Simulation summary

Mg3MnO4 (I4/mmm) was studied in r²SCAN+U, where its free path beyond which half of the heat is carried at 300 K by the Boltzmann equation in r2SCAN+U equals 104.8 nm and its share of the heat-carrying phonons' scattering that is by four-phonon collisions at 300 K by the Boltzmann equation in r2SCAN+U equals 7.0 %.
PtAlO4 (I41md) was studied in PBE0, where its largest atomic moment equals 0.31 μB, its magnetisation equals 0.20 T and its lead of parallel spins over the best other order equals 26 meV per magnetic atom.
Within r²SCAN+rVV10, the (11-1) surface of HgCdO2 (C2/m) is found to have an ionization potential of 5.5 eV.
Within DFT (r2SCAN), PtZn2Ga (F-43m) is found to have a magnetic moment of 0.0 μB/atom.
Sm3(BO3)S3 (P-1) was studied in DFT (r2SCAN), where its volume equals 17 Å³/atom.
BaYCuTe3 (Cmcm) was studied in hybrid DFT (HSE06), where its calculated band gap equals 1.2 eV.
Within r²SCAN+rVV10, Ag2HgSiTe4 (I-42m) is found to have a bulk modulus of 48 GPa.
ternary skutterudite Rh2Ge3S3 was studied in AMSET without the carriers' screening of phonons (r²SCAN's bands fitted to HSE06's, with spin-orbit coupling), where its share of polar phonons in the pure crystal's scattering of holes at 600 K equals 98 %, its ratio of the best axis's peak power factor with holes at 600 K by AMSET to the worst axis's at that doping equals 1.2, its peak power factor with holes at 600 K by AMSET along the best axis equals 12.2 μW/(cm K²), its conductivity with 10¹⁹ holes per cm³ at 600 K by AMSET equals 153 S/cm and its mobility with 10¹⁹ holes per cm³ at 600 K by AMSET equals 95 cm²/(V s).
Dy2Rh12As7 (P-3) was studied in DFT (r2SCAN) (remark: 4f moments left out), where its magnetic moment equals 0.0 μB/atom.
Zr4BN3 (Pm-3m) was studied in DFT (r2SCAN), where its magnetic moment equals 0.0 μB/atom.
Cu2InBSe4 (I-4) was studied in Boltzmann equation in r²SCAN, where its share of the lattice thermal conductivity that is tunnelling between modes at 300 K by the Boltzmann equation in r2SCAN equals 4.15 %, its ratio of the best direction's lattice thermal conductivity to the worst's at 300 K by the Boltzmann equation in r2SCAN equals 1.03, its lattice thermal conductivity in its worst direction at 300 K by the Boltzmann equation in r2SCAN equals 3.23 W/(m K), its mean width of the phonons, as a share of their frequency, at 300 K by the Boltzmann equation in r2SCAN equals 3.09 % and its mean lattice thermal conductivity at 300 K by the Boltzmann equation in r2SCAN equals 3.30 W/(m K).
Within strained cells' levels (r²SCAN, without spin-orbit coupling), CsInI2 (R-3m) (temperature: 600, bands: hse06, carriers: electrons, doping: 19) is found to have an electrons' deformation potential of 1.5 eV.
Within Boltzmann equation in PBEsol, CaGa4O7 (C2/c) (temperature: 300) is found to have a mean lattice thermal conductivity at 300 K by the Boltzmann equation in PBEsol of 5.64 W/(m K), a lattice thermal conductivity in its worst direction at 300 K by the Boltzmann equation in PBEsol of 4.58 W/(m K), a ratio of the best direction's lattice thermal conductivity to the worst's at 300 K by the Boltzmann equation in PBEsol of 1.65, a mean width of the phonons, as a share of their frequency, at 300 K by the Boltzmann equation in PBEsol of 1.58 % and a share of the lattice thermal conductivity that is tunnelling between modes at 300 K by the Boltzmann equation in PBEsol of 9.15 %.
Within r²SCAN+rVV10, B19 MgCd is found to have a shear modulus of 29 GPa and a Young's modulus of 74 GPa.
ScTaRu2(1 1 1) (Fm-3m) was studied in DFT (r2SCAN), where its surface energy equals 2.8 J/m2.
hcp Mg (P63/mmc) was studied in Meep, on r²SCAN, where its wire-grid extinction ratio at 365 nm equals 20.5 dB and its wire-grid transmittance at 365 nm equals 85 %.